Simulation summary

Crystal & Symmetry & Method & Remark & top zone-centre optical mode [cm^-1] \\
\hline
Ti3NbRu2 & P4/mmm & PET-OMat-S (machine-learned potential) & without LO-TO splitting & 334 \\
MgAlInS2Te2 & C2 & PBEsol & without LO-TO splitting & 432 \\
Co3AuIn5Sn3 intermetallic & Cm & SevenNet-0 (machine-learned potential) & without LO-TO splitting & 182 \\
NbMo4 intermetallic & C2/m & MACE-MPA-0 (machine-learned potential) & without LO-TO splitting & 245 \\